Calculated properties

rhombohedral K2AgRuBr6 in R-3m | r2SCAN+rVV10 | theoretical least direct gap 0.52 eV
AlSe in P63/mmc | DFT-HSE06 | theoretical least direct gap 2.96 eV | theoretical band gap with spin-orbit coupling 1.79 eV
CsSrTaS4 in P21/m | DFT-HSE06 | theoretical least direct gap 3.55 eV | theoretical band gap with spin-orbit coupling 3.51 eV | theoretical least direct gap with spin-orbit coupling 3.55 eV
triclinic C30H44S4 in P-1 | r2SCAN+rVV10 | theoretical least direct gap 3.01 eV